First-principles data

transition-state theory with Eckart tunneling on PBE0-D3(BJ)//ωB97X-D3(BJ) run on gas-phase silylation reaction ReCl5 + SiHCl3 → Re(SiCl3)Cl4 + HCl (remark: not checked against measurements; strong spin-orbit coupling is left out) finished: log10 of the rate constant in cm³ molecule⁻¹ s⁻¹ (100 °C, high-pressure limit) = -29.6, log10 of the rate constant in cm³ molecule⁻¹ s⁻¹ (200 °C, high-pressure limit) = -26.4, log10 of the rate constant in cm³ molecule⁻¹ s⁻¹ (300 °C, high-pressure limit) = -24.4, log10 of the rate constant in cm³ molecule⁻¹ s⁻¹ (400 °C, high-pressure limit) = -22.9
transition-state theory with Eckart tunneling on PBE0-D3(BJ)//ωB97X-D3(BJ) run on gas-phase abstraction reaction between Cu(acac)2 and NH2 producing Cu(CH3C(O)CHC(CH2)O)(acac) plus NH3, acac: acetylacetonate (remark: not checked against measurements) finished: log10 of the rate constant in cm³ molecule⁻¹ s⁻¹ (100 °C, high-pressure limit) = -14.3, log10 of the rate constant in cm³ molecule⁻¹ s⁻¹ (200 °C, high-pressure limit) = -14.0, log10 of the rate constant in cm³ molecule⁻¹ s⁻¹ (300 °C, high-pressure limit) = -13.8, log10 of the rate constant in cm³ molecule⁻¹ s⁻¹ (400 °C, high-pressure limit) = -13.6
transition-state theory with Eckart tunneling on PBE0-D3(BJ)//ωB97X-D3(BJ) run on Sn(CH3O)3(CH3) + CH3OH → Sn(CH3O)4 + CH4 (gas-phase protonolysis) (remark: the same calculation in ωB97M-V missed its lab check on rates) finished: log10 of the rate constant in cm³ molecule⁻¹ s⁻¹ (100 °C, high-pressure limit) = -30.3, log10 of the rate constant in cm³ molecule⁻¹ s⁻¹ (200 °C, high-pressure limit) = -27.1, log10 of the rate constant in cm³ molecule⁻¹ s⁻¹ (300 °C, high-pressure limit) = -24.9, log10 of the rate constant in cm³ molecule⁻¹ s⁻¹ (400 °C, high-pressure limit) = -23.3
transition-state theory with Eckart tunneling on PW6B95-D3(BJ)//ωB97X-D3(BJ) run on gas-phase protolysis Ti(CH3)2Cp2 + HCOOH → Ti(HCOO)(CH3)Cp2 + CH4 (remark: the same calculation in ωB97M-V missed its lab check on rates) finished: log10 of the rate constant in cm³ molecule⁻¹ s⁻¹ (100 °C, high-pressure limit) = -19.3, log10 of the rate constant in cm³ molecule⁻¹ s⁻¹ (200 °C, high-pressure limit) = -18.5, log10 of the rate constant in cm³ molecule⁻¹ s⁻¹ (300 °C, high-pressure limit) = -17.9, log10 of the rate constant in cm³ molecule⁻¹ s⁻¹ (400 °C, high-pressure limit) = -17.5
transition-state theory with Eckart tunneling on ωB97M-V//ωB97X-D3(BJ) run on the gas-phase protolysis Ir(acac)(cod) + H2O2 → Ir(OOH)(cod) + Hacac, Hacac: acetylacetone (enol), acac: acetylacetonate, cod: 1,5-cyclooctadiene (remark: this method missed its lab check on rates; in ωB97M-V at 300 °C it's limited by the products' separation, so only an upper bound; a species has a lower, rearranged form; a species is a high-lying singlet, not what would really form) finished: log10 of the rate constant in cm³ molecule⁻¹ s⁻¹ (100 °C, high-pressure limit) = -23.8, log10 of the rate constant in cm³ molecule⁻¹ s⁻¹ (200 °C, high-pressure limit) = -20.4, log10 of the rate constant in cm³ molecule⁻¹ s⁻¹ (300 °C, high-pressure limit) = -18.5, log10 of the rate constant in cm³ molecule⁻¹ s⁻¹ (400 °C, high-pressure limit) = -17.6
transition-state theory with Eckart tunneling on r²SCAN-D4//ωB97X-D3(BJ) run on ligand redistribution GeH4(g) + Al(CH3)2Cl(g) → GeH3Cl(g) + AlH(CH3)2(g) (remark: not checked against measurements) finished: log10 of the rate constant in cm³ molecule⁻¹ s⁻¹ (100 °C, high-pressure limit) = -27.0, log10 of the rate constant in cm³ molecule⁻¹ s⁻¹ (200 °C, high-pressure limit) = -24.1, log10 of the rate constant in cm³ molecule⁻¹ s⁻¹ (300 °C, high-pressure limit) = -22.2, log10 of the rate constant in cm³ molecule⁻¹ s⁻¹ (400 °C, high-pressure limit) = -20.8
transition-state theory with Eckart tunneling on r²SCAN-D4//ωB97X-D3(BJ) run on gas-phase silylation Cu(iPr-amd) + SiH2Cl2 → Cu(SiHCl2) + HiPr-amd, HiPr-amd: N,N'-diisopropylacetamidine, iPr-amd: N,N'-diisopropylacetamidinate (remark: not checked against measurements; overstated, as the saddle lies below the reactants; the pair may be trapped as a complex) finished: log10 of the rate constant in cm³ molecule⁻¹ s⁻¹ (100 °C, high-pressure limit) = -9.6, log10 of the rate constant in cm³ molecule⁻¹ s⁻¹ (200 °C, high-pressure limit) = -9.6, log10 of the rate constant in cm³ molecule⁻¹ s⁻¹ (300 °C, high-pressure limit) = -10.1, log10 of the rate constant in cm³ molecule⁻¹ s⁻¹ (400 °C, high-pressure limit) = -10.8
transition-state theory with Eckart tunneling on r²SCAN-D4//ωB97X-D3(BJ) run on AlCl3 + HBr → AlBrCl2 + HCl (gas-phase protonolysis) (remark: the same calculation in ωB97M-V missed its lab check on rates; overstated, as the saddle lies below the reactants) finished: log10 of the rate constant in cm³ molecule⁻¹ s⁻¹ (100 °C, high-pressure limit) = -9.9, log10 of the rate constant in cm³ molecule⁻¹ s⁻¹ (200 °C, high-pressure limit) = -10.3, log10 of the rate constant in cm³ molecule⁻¹ s⁻¹ (300 °C, high-pressure limit) = -10.6, log10 of the rate constant in cm³ molecule⁻¹ s⁻¹ (400 °C, high-pressure limit) = -10.9
transition-state theory with Eckart tunneling on PBE0-D3(BJ)//ωB97X-D3(BJ) run on the gas-phase protolysis RhClI2 + HI → RhI3 + HCl (remark: the same calculation in ωB97M-V missed its lab check on rates; a ground state's spin is unsure; overstated, as the saddle lies below the reactants) finished: log10 of the rate constant in cm³ molecule⁻¹ s⁻¹ (100 °C, high-pressure limit) = -9.7, log10 of the rate constant in cm³ molecule⁻¹ s⁻¹ (200 °C, high-pressure limit) = -9.7, log10 of the rate constant in cm³ molecule⁻¹ s⁻¹ (300 °C, high-pressure limit) = -10.0, log10 of the rate constant in cm³ molecule⁻¹ s⁻¹ (400 °C, high-pressure limit) = -10.4
transition-state theory with Eckart tunneling on PW6B95-D3(BJ)//ωB97X-D3(BJ) run on ligand redistribution SiF2(CH2CH3)2(g) + Zn(C2H5)2(g) → SiF(CH2CH3)3(g) + Zn(C2H5)F(g) (remark: not checked against measurements) finished: log10 of the rate constant in cm³ molecule⁻¹ s⁻¹ (100 °C, high-pressure limit) = -31.1, log10 of the rate constant in cm³ molecule⁻¹ s⁻¹ (200 °C, high-pressure limit) = -28.0, log10 of the rate constant in cm³ molecule⁻¹ s⁻¹ (300 °C, high-pressure limit) = -26.0, log10 of the rate constant in cm³ molecule⁻¹ s⁻¹ (400 °C, high-pressure limit) = -24.5
transition-state theory with Eckart tunneling on CCSD(T)//ωB97X-D3(BJ) run on the gas-phase abstraction Al(C2H5)3 + H → Al(C2H4)(C2H5)2 + H2 (remark: this method's rates of abstraction were about tenfold off measurements) finished: log10 of the rate constant in cm³ molecule⁻¹ s⁻¹ (100 °C, high-pressure limit) = -13.6, log10 of the rate constant in cm³ molecule⁻¹ s⁻¹ (200 °C, high-pressure limit) = -13.1, log10 of the rate constant in cm³ molecule⁻¹ s⁻¹ (300 °C, high-pressure limit) = -12.7, log10 of the rate constant in cm³ molecule⁻¹ s⁻¹ (400 °C, high-pressure limit) = -12.4
transition-state theory with Eckart tunneling on ωB97M-V//ωB97X-D3(BJ) run on ligand redistribution SiF4(g) + BCl3(g) → SiClF3(g) + BCl2F(g) (remark: not checked against measurements) finished: log10 of the rate constant in cm³ molecule⁻¹ s⁻¹ (100 °C, high-pressure limit) = -29.6, log10 of the rate constant in cm³ molecule⁻¹ s⁻¹ (200 °C, high-pressure limit) = -26.3, log10 of the rate constant in cm³ molecule⁻¹ s⁻¹ (300 °C, high-pressure limit) = -24.1, log10 of the rate constant in cm³ molecule⁻¹ s⁻¹ (400 °C, high-pressure limit) = -22.5
transition-state theory with Eckart tunneling on CCSD(T)//ωB97X-D3(BJ) run on ligand redistribution NiHCl(g) + SiH4(g) → NiH2(g) + SiH3Cl(g) (remark: not checked against measurements; a large T1 diagnostic; its basis overbinds saddles with such heavy atoms, so the barrier is probably too low) finished: log10 of the rate constant in cm³ molecule⁻¹ s⁻¹ (100 °C, high-pressure limit) = -19.7, log10 of the rate constant in cm³ molecule⁻¹ s⁻¹ (200 °C, high-pressure limit) = -18.1, log10 of the rate constant in cm³ molecule⁻¹ s⁻¹ (300 °C, high-pressure limit) = -17.0, log10 of the rate constant in cm³ molecule⁻¹ s⁻¹ (400 °C, high-pressure limit) = -16.3
transition-state theory with Eckart tunneling on r²SCAN-D4//ωB97X-D3(BJ) run on ligand redistribution Rh(C2H5)2Cl(g) + Zn(C2H5)2(g) → Rh(C2H5)3(g) + Zn(C2H5)Cl(g) (remark: not checked against measurements; overstated, as the saddle lies below the reactants) finished: log10 of the rate constant in cm³ molecule⁻¹ s⁻¹ (100 °C, high-pressure limit) = -9.6, log10 of the rate constant in cm³ molecule⁻¹ s⁻¹ (200 °C, high-pressure limit) = -9.9, log10 of the rate constant in cm³ molecule⁻¹ s⁻¹ (300 °C, high-pressure limit) = -10.9, log10 of the rate constant in cm³ molecule⁻¹ s⁻¹ (400 °C, high-pressure limit) = -11.7
transition-state theory with Eckart tunneling on PW6B95-D3(BJ)//ωB97X-D3(BJ) run on the gas-phase protolysis Mo((CH3)3CN)2Cl2 + N2H4 → Mo((CH3)3CN)2(NH2NH)Cl + HCl (remark: the same calculation in ωB97M-V missed its lab check on rates) finished: log10 of the rate constant in cm³ molecule⁻¹ s⁻¹ (100 °C, high-pressure limit) = -18.5, log10 of the rate constant in cm³ molecule⁻¹ s⁻¹ (200 °C, high-pressure limit) = -17.6, log10 of the rate constant in cm³ molecule⁻¹ s⁻¹ (300 °C, high-pressure limit) = -17.1, log10 of the rate constant in cm³ molecule⁻¹ s⁻¹ (400 °C, high-pressure limit) = -16.7
transition-state theory with Eckart tunneling on ωB97M-V//ωB97X-D3(BJ) run on GeClF3 + HF → GeF4 + HCl (gas-phase protonolysis) (remark: this method missed its lab check on rates) finished: log10 of the rate constant in cm³ molecule⁻¹ s⁻¹ (100 °C, high-pressure limit) = -26.0, log10 of the rate constant in cm³ molecule⁻¹ s⁻¹ (200 °C, high-pressure limit) = -23.3, log10 of the rate constant in cm³ molecule⁻¹ s⁻¹ (300 °C, high-pressure limit) = -21.5, log10 of the rate constant in cm³ molecule⁻¹ s⁻¹ (400 °C, high-pressure limit) = -20.2
transition-state theory with Eckart tunneling on PW6B95-D3(BJ)//ωB97X-D3(BJ) run on gas-phase reaction Ru(acac)2(CO) + SiH3OH → RuH(OSiH3)(acac)2(CO), second reactant: a molecular model of a lone silanol, in its smallest model; surface modeled: silica; acac: acetylacetonate (remark: not checked against measurements) finished: log10 of the rate constant in cm³ molecule⁻¹ s⁻¹ (100 °C, high-pressure limit) = -33.1, log10 of the rate constant in cm³ molecule⁻¹ s⁻¹ (200 °C, high-pressure limit) = -29.4, log10 of the rate constant in cm³ molecule⁻¹ s⁻¹ (300 °C, high-pressure limit) = -26.9, log10 of the rate constant in cm³ molecule⁻¹ s⁻¹ (400 °C, high-pressure limit) = -25.1
transition-state theory with Eckart tunneling on PW6B95-D3(BJ)//ωB97X-D3(BJ) run on gas-phase insertion MoHCp(CO)3 + SiF2 → Mo(SiHF2)Cp(CO)3 (remark: the same calculation in ωB97M-V missed its lab check on rates; part of the path wasn't followed, so the barrier may be higher; may be far slower at low pressure) finished: log10 of the rate constant in cm³ molecule⁻¹ s⁻¹ (100 °C, high-pressure limit) = -26.2, log10 of the rate constant in cm³ molecule⁻¹ s⁻¹ (200 °C, high-pressure limit) = -23.7, log10 of the rate constant in cm³ molecule⁻¹ s⁻¹ (300 °C, high-pressure limit) = -22.1, log10 of the rate constant in cm³ molecule⁻¹ s⁻¹ (400 °C, high-pressure limit) = -20.9
transition-state theory with Eckart tunneling on CCSD(T)//ωB97X-D3(BJ) run on ligand redistribution RuOF4(g) + AlH(CH3)2(g) → RuH(O)F3(g) + Al(CH3)2F(g) (remark: not checked against measurements; a far lower saddle may exist; overstated, as the saddle lies below the reactants; its basis overbinds saddles with such heavy atoms, so the barrier is probably too low) finished: log10 of the rate constant in cm³ molecule⁻¹ s⁻¹ (100 °C, high-pressure limit) = -9.8, log10 of the rate constant in cm³ molecule⁻¹ s⁻¹ (200 °C, high-pressure limit) = -10.7, log10 of the rate constant in cm³ molecule⁻¹ s⁻¹ (300 °C, high-pressure limit) = -11.3, log10 of the rate constant in cm³ molecule⁻¹ s⁻¹ (400 °C, high-pressure limit) = -11.7
transition-state theory with Eckart tunneling on PBE0-D3(BJ)//ωB97X-D3(BJ) run on ligand redistribution SnCl4(g) + SiF4(g) → SnCl3F(g) + SiClF3(g) (remark: not checked against measurements) finished: log10 of the rate constant in cm³ molecule⁻¹ s⁻¹ (100 °C, high-pressure limit) = -31.7, log10 of the rate constant in cm³ molecule⁻¹ s⁻¹ (200 °C, high-pressure limit) = -28.0, log10 of the rate constant in cm³ molecule⁻¹ s⁻¹ (300 °C, high-pressure limit) = -25.5, log10 of the rate constant in cm³ molecule⁻¹ s⁻¹ (400 °C, high-pressure limit) = -23.7
transition-state theory with Eckart tunneling on PW6B95-D3(BJ)//ωB97X-D3(BJ) run on SiF(OCH3)3 + CH3OH → Si(OCH3)4 + HF (gas-phase protonolysis) (remark: the same calculation in ωB97M-V missed its lab check on rates) finished: log10 of the rate constant in cm³ molecule⁻¹ s⁻¹ (100 °C, high-pressure limit) = -28.2, log10 of the rate constant in cm³ molecule⁻¹ s⁻¹ (200 °C, high-pressure limit) = -25.3, log10 of the rate constant in cm³ molecule⁻¹ s⁻¹ (300 °C, high-pressure limit) = -23.5, log10 of the rate constant in cm³ molecule⁻¹ s⁻¹ (400 °C, high-pressure limit) = -22.1
transition-state theory with Eckart tunneling on PBE0-D3(BJ)//ωB97X-D3(BJ) run on Ni(CH2CHCH2)2 + HI → Ni(CH2CHCH2)I + CH3CHCH2 (gas-phase protonolysis) (remark: the same calculation in ωB97M-V missed its lab check on rates) finished: log10 of the rate constant in cm³ molecule⁻¹ s⁻¹ (100 °C, high-pressure limit) = -13.6, log10 of the rate constant in cm³ molecule⁻¹ s⁻¹ (200 °C, high-pressure limit) = -13.5, log10 of the rate constant in cm³ molecule⁻¹ s⁻¹ (300 °C, high-pressure limit) = -13.4, log10 of the rate constant in cm³ molecule⁻¹ s⁻¹ (400 °C, high-pressure limit) = -13.3
transition-state theory with Eckart tunneling on CCSD(T)//ωB97X-D3(BJ) run on the gas-phase protolysis Al(CH3)(NH2)2 + NH3 → Al(NH2)3 + CH4 (remark: the same calculation in ωB97M-V missed its lab check on rates) finished: log10 of the rate constant in cm³ molecule⁻¹ s⁻¹ (100 °C, high-pressure limit) = -20.6, log10 of the rate constant in cm³ molecule⁻¹ s⁻¹ (200 °C, high-pressure limit) = -19.2, log10 of the rate constant in cm³ molecule⁻¹ s⁻¹ (300 °C, high-pressure limit) = -18.1, log10 of the rate constant in cm³ molecule⁻¹ s⁻¹ (400 °C, high-pressure limit) = -17.3
transition-state theory with Eckart tunneling on PBE0-D3(BJ)//ωB97X-D3(BJ) (ωB97X-V for some structures) run on ligand redistribution RuCl4(g) + Si2H6(g) → RuHCl3(g) + SiH3SiH2Cl(g) (remark: not checked against measurements; a ground state's spin is unsure; a lower saddle may exist) finished: log10 of the rate constant in cm³ molecule⁻¹ s⁻¹ (100 °C, high-pressure limit) = -20.5, log10 of the rate constant in cm³ molecule⁻¹ s⁻¹ (200 °C, high-pressure limit) = -19.1, log10 of the rate constant in cm³ molecule⁻¹ s⁻¹ (300 °C, high-pressure limit) = -18.2, log10 of the rate constant in cm³ molecule⁻¹ s⁻¹ (400 °C, high-pressure limit) = -17.5